First-principles data

formula, symmetry, functional, transverse speed of sound in a polycrystal [km/s], elastic Debye temperature [K]
Al2 S2 Se2 Zn1, P2, GGA-PBEsol, 2.796, 331.6
Hg1 S4 Se1 Zn4, Imm2, GGA-PBEsol, 2.313, 280.0